intermetallic Sc$_3$AgAu$_2$Al$_3$ [P31c, No. 159]
functional: r2SCAN+D3(BJ)-ATM
formation energy: -0.69 eV per atom

Pt3In2 [P63/mmc], Ru substituting for In (site 3 of 3), 1 in 16
functional: r²SCAN
substitution energy: 2.86 eV

intermetallic V$_2$Pd [Fd$\bar{3}$m, No. 227]
functional: vdW-DF3-opt1
remark: doubtful: the average over energy may be far from the value at the Fermi level itself, and can even change the other way
density of states within about 0.4 eV of the Fermi level: 0.968 states/eV per atom

WAs2 [C2/m], neutral As-on-W antisite, 36-atom cell
functional: r2SCAN+rVV10
density of states within about 0.4 eV of the Fermi level: 0.350 states/eV per atom

K$_2$Pd$_2$CoS$_4$ (potassium palladium cobalt sulfide) [Fmmm, No. 69], (110)-oriented surface, d$_{slab}$ = 10.5 Å
functional: HISS
calculated band gap: 1.49 eV

Ca$_2$RhNi$_3$Sb$_4$ (calcium rhodium nickel antimonide) [C222, No. 21], $\mathrm{Pd_{Ni}}$ center (4-fold site), 1 of 9 replaced
functional: rev-vdW-DF2
density of states within about 0.4 eV of the Fermi level: 0.586 states/eV per atom

ZrFe4Si2 [P42/mnm], (100) surface, 6.8 Å film
functional: PBEsol
work function: 4.74 eV

(110) intermetallic Ba$_2$SrZn surface [P4mm, No. 99], d$_{slab}$ = 5.7 Å
functional: r²SCAN
mean distance to the nearest neighbour: 3.503 Å
distance between the film's outermost nuclei: 3.251 Å
shortest distance between two atoms: 3.170 Å